At the r²SCAN level, Li diffusion in the fcc Rh matrix, away from grain boundaries (remark: this method missed its lab check) shows an energy of substitutional Li relative to the lowest-energy Li configuration there of 0.00 eV, an energy of the Li_Rh–V_Rh pair relative to the most stable Li state there of 1.79 eV and an E(Li interstitial or interstitialcy) − E(most stable Li state there) of 3.10 eV.